First-principles data

We ran harmonic transition-state theory on rev-vdW-DF2 on the reaction CHNH* → CH* + NH* on Al-terminated γ-TiAl(110) (remark: this method missed its lab check on barriers) and found that its base-10 logarithm of the forward reaction rate constant in s⁻¹ at 200 °C is 9.7, its base-10 logarithm of the forward reaction rate constant in s⁻¹ at 300 °C is 10.4, its base-10 logarithm of the forward reaction rate constant in s⁻¹ at 400 °C is 10.8 and its log10 kb (s⁻¹ per site, unit coverages) at 300 °C is -2.3. We ran r2SCAN ΔSCF on r2SCAN+rVV10 geometries on an F atom (in CHF2; bonded to C; one of 2 alike) of reacted CF2 (turned into CHF2 (with H from the slab, on C)) on TMS-functionalized α-cristobalite SiO₂(101) with 2.4 O-TMS and 2.4 OH per nm² (0.61 nm⁻² coverage) (remark: not checked against measurements; one of several forms of this termination; other products may be lower) and found that its F 1s core-level shift with respect to C-bound F in gaseous CF₂ is -3.33 eV, its F 1s BE shift, initial-state part (reference: F bonded to C in gas-phase CF₂) is -2.06 eV and its screening term in ΔEB(F 1s) relative to C-bound F in CF₂(g) is -1.27 eV. We ran LDA on r2SCAN+rVV10 geometries on a vacuum-separated HfO₂ (1̄11) slab containing 6 cation layers and constructed from the monoclinic structure (space group P21/c) (bare, doped with 2 N for O and 1 O vacancy per 44 Å² cell, dopants in the middle layers) (remark: not checked against measurements) and found that its N dopant formation energy with NH₃ as the source and H₂O as the sink is 3.264 eV per N and its magnitude of the doping-induced change in the vacuum-level step is 0.27 eV. When the gas-phase dissociation SnH3(OSiMe3)⁻ → SnH2(OSiMe3) + H⁻ is calculated with ωB97M-V//ωB97X-D3(BJ) (remark: not checked against measurements), the 0 K dissociation energy is 2.52 eV. We ran transition-state theory on ωB97M-V//PBE0-D3(BJ) with Lindemann falloff on the gas-phase reaction SiH3OCH(CH3)2 → CH3CHCH2 + SiH3OH (remark: this method missed its lab check on main-group rates) and found that its log10 k(T, p) in s⁻¹ for T = 300 °C, p = 100 Pa, bath gas N₂ is -9.3. When a Zn atom (bonded to 4 O; 3.94 Å from the defect) at an O vacancy holding one H (charge -1; as H on metal; the missing O was bonded to 3 In and 1 Zn; nearest metals Zn at 1.8 Å, In at 1.8 Å, In at 2.2 Å, Zn at 2.9 Å and In at 3.2 Å) in amorphous In-Zn-O with In:Zn = 2:1 is calculated with r2SCAN (remark: not checked against measurements; a learned potential made the glass; it may ionize in a larger cell; metals trap two of the electrons, and in HSE06 such forms are almost never as stable as charge +1; without the cell's charged background, about 0.2 eV higher per unit of positive charge; with the core hole its sign may differ), the initial-state contribution to the Zn 1s binding energy shift from the average over Zn atoms in the defect-free film is 0.40 eV and the initial-state ΔBE(Zn 1s) vs. the same atom without the defect is 0.07 eV. We ran HSE06 ΔSCF on r2SCAN geometries on Cl_Se–Cl_Se in 2H-tungsten(IV) selenide (2H polytype, at the measured lattice, charge 0, atom: Se with 3 W at 2.52 to 2.55 Å and 1 Cl at 3.24 Å, 3.2 Å from the defect) (remark: such values missed their lab check, which had only other elements) and found that its ΔBE(Se 3d) vs. defect-free bulk is 0.04 eV. We ran ωB97M-V//ωB97X-D3(BJ) on the fragmentation of gaseous SiF₃Cl⁺ to SiF₂Cl⁺ and a neutral F atom (remark: not checked against measurements) and found that its 0 K dissociation energy is 2.78 eV. When interstitial Ti in beta-Si3N4 in P63/m (net spin 2 μB at charge 0 and 1 μB at charge -1, in a metastable form at charge 0) is calculated with HISS (remark: one charge is never the lowest (negative U); this method missed its lab check), the (0/−) thermodynamic transition level above the valence band edge is 4.41 eV and the (0/−) thermodynamic transition level below the conduction band edge is 2.21 eV. We ran r2SCAN on the point defect Fᵢ in hexagonal gallium(III) nitride (q = +1) and found that its N Bader charge (one atom, 1.5 Å from the defect center) is -0.81 e, its Ga Bader charge (one atom, 1.9 Å from the defect center) is 1.68 e, its Ga Bader charge (one atom, 2.4 Å from the defect center) is 1.64 e, its Ga Bader charge (one atom, 2.5 Å from the defect center) is 1.64 e, its N Bader charge (one atom, 2.5 Å from the defect center) is -1.60 e and its N Bader charge (one atom, 2.6 Å from the defect center) is -1.60 e. When an O atom (bonded to 1 In and 3 Zn at 1.94 to 2.05 Å) in amorphous In-Ga-Zn oxide (In:Ga:Zn = 5:1:6) (defect-free, quenched sample 4) is calculated with HSE06 on r2SCAN geometries (remark: such values missed their lab check; a learned potential made the glass), the C_Q (e²qQ/h) of ¹⁷O is -3.69 MHz. When the aqueous cleavage of the Si-O bond of Si(OH)F2-OH by OH⁻ (explicit solvation by 3 further H2O, 1 mol dm⁻³ etchant, by an associative mechanism) is calculated with ωB97M-V/C-PCM//B3LYP-D4 (remark: this method missed its lab check), the overall free-energy barrier ΔG‡ (25 °C, largest climb from the reactants or any earlier minimum) is 67.1 kJ/mol and the log₁₀(k_TST/s⁻¹) per bond (25 °C, [etchant] = 1 M) is 1.0. We ran r2SCAN+rVV10 on parallel-stacked bilayer MoSe₂ along the AbA BcB → AbA CaC sliding path (at 8 GPa vertical pressure, sites listed from the bottom up, capitals for anions) (remark: not checked against measurements) and found that its formation energy of a shear domain wall within the FK model is 1.728 eV/nm, its tensile-type domain boundary energy (Frenkel-Kontorova) is 2.787 eV/nm and its Frenkel–Kontorova width of a tensile-type domain wall is 3.25 nm. When zinc blende Zn₀.₆₇Mg₀.₃₃O doped with Ga on 12.5% of cation sites, charge-compensated by cation vacancies on 6.25% of cation sites (0 GPa, Zn₂₃Mg₁₆Ga₆O₄₈ quasirandom supercell, single configuration) is calculated with HSE06 on r2SCAN+rVV10 geometries (remark: not checked against measurements), the total energy relative to the wurtzite structure is 46.0 meV per formula unit. When reacted ClF3 (split into ClF2O (with O from the slab, on In) and F (on In)) on am-InGaZnO₄ with a surface OH concentration of 6.9 per nm² (0.86 nm⁻² coverage) is calculated with r2SCAN on r2SCAN+rVV10 geometries (remark: one small patch, and a learned potential made the glass; the surface is metastable, as it has a lower form; other products may be lower), the change in the vacuum energy level from the adsorbate-free to the adsorbate-covered surface is 0.85 eV. When a 4-atom Cu cluster on bare CoSi2(111), ending in a Si-Co-Si trilayer (lowest form found, unreacted with the surface) is calculated with RPBE (remark: the same calculation in r2SCAN+rVV10 missed its lab check; the flat form isn't level), the cluster binding energy per atom vs. separated adatoms on the surface (positive = bound) is -0.47 eV, the dissociation energy for loss of one atom as an isolated adatom is -0.55 eV, the per-atom energy with the bulk metal as zero is -0.14 eV and the average energy per atom needed to remove all atoms of the cluster from the surface to vacuum as free atoms is 3.17 eV. We ran HISS on substitutional F on the O site in amorphous Ga-Zn-O (Ga:Zn = 2:1) (on a threefold O site with Ga neighbors at 1.89, 1.93 and 1.96 Å in the pristine host, Fermi energy at the conduction band edge, with respect to ½F₂ and ½O₂) (remark: a learned potential made the glass; not checked against measurements; one site in one model) and found that its defect formation energy, q = +1 is -0.08 eV. When Oᵢ–In_Si in diamond cubic elemental silicon (charge +1, Cs symmetry, local vibrational mode: the highest of 2, an asymmetric Si-O-Si stretch) is calculated with r2SCAN (remark: the structure may be metastable in r2SCAN), the harmonic ¹⁶O → ¹⁸O isotope shift for the defect O atom is -42.0 cm^-1 and the isotopic shift Δν in the harmonic approximation (³⁰Si relative to ²⁸Si at a site 1.63 Å from the O of the defect) is -5.7 cm^-1. When the reaction TiCpCl3* → Ti(cyclo[CCHCHCHCH])Cl3* + H* on Si-terminated C49-TiSi2(021) (axes a < c < b) is calculated with optB88-vdW//rev-vdW-DF2 (remark: the same calculation in rev-vdW-DF2 missed its lab check; further bonds break past the saddle), the Ea from the adsorbed reactant is 0.91 eV and the transition-state energy referenced to the vapor-phase reactant is 0.37 eV. When the gas-phase dissociation CF2=CH⁻ → CF2C + H⁻ (parent molecule: 2,2-difluorovinyl radical) is calculated with ωB97M-V//ωB97X-D3(BJ) (remark: not checked against measurements), the 0 K dissociation energy is 5.47 eV. We ran r2SCAN+rVV10 on t-phase ZrO₂ (space group P42/nmc) (in-plane lattice fixed to the polar phase's (001) plane at +2% biaxial strain, most stable orientation of this phase) (remark: the tetragonal cell is distorted, and is tetragonal only on average) and found that its effective number of nearest neighbors of Zr is 6.5, its mean bond length of zirconium atoms is 2.134 Å, its effective number of nearest neighbors of O is 3.3 and its mean bond length of oxygen atoms is 2.137 Å. When gaseous MgCl(OH) (name: chloro(hydroxo)magnesium) is calculated with ωB97M-V//ωB97X-D3(BJ), the Mg(3s) character of the attached electron's orbital at the anion's equilibrium geometry is 59 %, the Cl(3p) character of the attached electron's orbital at the anion's equilibrium geometry is 5 %, the O(2p) character of the attached electron's orbital at the anion's equilibrium geometry is 4 %, the excess-electron MO fraction outside the free atoms' occupied AO shells (optimized anion) is 28 % and the r.m.s. radius of the attached electron's orbital in the geometry-optimised anion is 2.5 Å. We ran r2SCAN+rVV10 on rescaled rev-vdW-DF2 geometries on interstitial O in the subsurface of Al/Ir-terminated IrAl(110) (least tightly bound of 5 adsorbed O per cell (9.8 per nm²), incorporated at its most favorable site up to 2.15 Å into the slab, with the others kept on the surface) (remark: the same calculation in rev-vdW-DF2 missed its lab check on pure metals) and found that its energy relative to adsorbed O is 1.83 eV. We ran HSE06 on r2SCAN geometries on a Ga atom (neighbours O at 1.83, 1.83, 1.85 and 1.90 Å; nearest metal Ga at 2.98 Å; 3.55 Å from the defect) at interstitial H (charge 0; as H on metal; nearest metals Zn at 1.7 Å, Zn at 1.9 Å, Zn at 2.7 Å, In at 2.8 Å and Zn at 2.8 Å) in amorphous In-Ga-Zn oxide (In:Ga:Zn = 1:3:2) (remark: a learned potential made the glass; this method's Ga and In couplings were 30 to 70% too small in two measured radicals; the isotropic part lacks core polarization; this form is never the stable one in HSE06) and found that its ⁶⁹Ga isotropic hyperfine coupling constant is -13.9 MHz, its ⁶⁹Ga hyperfine tensor eigenvalue closest to zero is -12.1 MHz, its intermediate-magnitude ⁶⁹Ga A-tensor principal component is -14.4 MHz and its largest-magnitude principal value of the ⁶⁹Ga hyperfine tensor is -15.2 MHz. When Al₀.₇₅Sc₀.₂₅N:La (8.33 cat%), layered hexagonal structure with the layers fixed flat (0 GPa, Al₃₂Sc₁₂La₄N₄₈ quasirandom supercell, single configuration) is calculated with PBEsol (remark: not checked against measurements), the total energy relative to the wurtzite structure is 135.4 meV per formula unit. We ran DD-PBE0 on HSE06 geometries on the point defect C_O in β-gallia (charge +3, spin 1/2, on the O site with 3 Ga at a mean 1.91 Å, about C1 symmetry, nucleus: Ga with 4 O at 1.79 to 1.94 Å, 2.67 Å from the atom with the most spin) (remark: this charge is never the stable one) and found that its nuclear quadrupole coupling constant (NQCC) of gallium-69 is 37.4 MHz and its N↑ − N↓ in the atom's Voronoi cell is 0.008 electrons. We ran rev-vdW-DF2 on Al(Me-amd)(C2H5) adsorbed on Al-terminated RuAl(100) (Me-amd: N,N'-dimethylacetamidinate) (remark: this method missed its lab check) and found that its formation energy referenced to solid Al and gas-phase CH₄, NH₃ and H₂ is 3.49 eV. We ran RPBE on rescaled rev-vdW-DF2 geometries on a layer of atomic F on the Al/Ni-terminated NiAl(110) surface (F coverage of 10.0 atoms/nm²) (remark: the same calculation in rev-vdW-DF2 missed its lab check on pure metals; metastable, as a structure with a displaced host atom lies lower) and found that its mean adsorption energy per F atom (F taken from gaseous HF minus ½ H2, negative if exothermic) is -0.79 eV. We ran HSE06 on S-substitutional I in freestanding ML 2H-MoS₂ (remark: not checked against measurements) and found that its neutral-defect formation energy with μ_I from solid I and μ_S from α-S is 2.33 eV. When N on O's site next to a vacancy of O in wurtzite ZnO in P63mc (charge +1, atom: O with 4 Zn at 1.89 to 2.02 Å, 3.2 Å from the defect) is calculated with r2SCAN ΔSCF (remark: such values missed their lab check), the ΔBE(O 1s) vs. defect-free bulk is 0.63 eV, the O 1s BE shift due to initial-state effects, relative to the perfect lattice is 0.68 eV and the core-hole screening component of the oxygen 1s XPS chemical shift vs. the defect-free crystal is -0.05 eV. We ran ωB97M-V//ωB97X-D3(BJ) on the gas-phase dissociative electron attachment e⁻ + Me-amd → CH3NC(CH3)NCH2⁻ + H (parent molecule: the neutral radical of the N,N'-dimethylacetamidinato ligand) (remark: not checked against measurements) and found that its thermochemical threshold at 0 K is 1.61 eV. We ran one-shot HSE06 on r2SCAN+rVV10 orbitals and geometries on a free-standing (101) slab of tetragonal (P42/nmc) HfO₂ with 6 cation layers (indexing cell: 3.6 × 3.6 × 5.2 Å, surfaces: bare, defects per 45 Å² cell: 2 Lu_Hf and 1 V_O, dopant position: outermost cation layer) (remark: the same calculation in r2SCAN+rVV10 missed its lab check; the doped film is only metastable; includes the doped film's leaving its phase with the dopants in the middle) and found that its segregation energy from the film's middle (negative if favorable) is 0.01 eV per Lu.